Compound  Space group  System  Functional  Remark  Result
FeAl6  Cmcm  As substituting for Al (site 3 of 3), 1 in 24  PBEsol+DMFT  -  largest long-lived d-shell local moment in the paramagnetic state 0.204 μ_B; largest instantaneous d-shell moment m$_{inst}$ 1.654 μ_B
ZrSc3Co8Al4  Pm-3m  -  PBEsol  doubtful  net spin moment 0.08 Bohr magnetons per atom
LaPd3S4  Pm-3n  neutral Pd vacancy, 32-atom cell  optB88-vdW  -  calculated HOMO-LUMO energy gap ΔE$_{HL}$ 0.000 eV
NbCoNiAl  F-43m  neutral Ni vacancy, 32-atom cell  r²SCAN  -  density of states within about 0.4 eV of the Fermi energy 0.606 states/eV per atom; spin polarisation near the Fermi level -36.36 %; net μ$_{spin}$ per cell 13.68 μ_B; largest single-site spin moment (m$_{max}$) 1.561 μ_B